Calculated properties

- clean Mo(110), C atom (bonded to 3 H and N; one of 8 alike) of intact adsorbed Hf(NMe2)4, coverage = 0.89/nm2: r2SCAN on r2SCAN+rVV10 geometries Bader charge of C (ground state) 0.36 e, range of the initial-state C 1s shifts over the like atoms (highest less lowest) 0.51 eV
- bare RuAl(110), C atom (in C10H8Co; bonded to 2 C and Co, and to 2 Ru of the surface; one of 2 alike) of reacted CoCp2 (split into C10H8Co (on Ru) and 2 × H (on Ru)), coverage 1.00 per nm²: r2SCAN on r2SCAN+rVV10 geometries (remark: other products may be lower) Bader charge of C (ground state) -0.30 e, Bader charge of C (with the core hole, counting its charge) -1.06 e, adsorbate's gain of Bader electrons with the core hole (which overstates the charge transfer) 0.91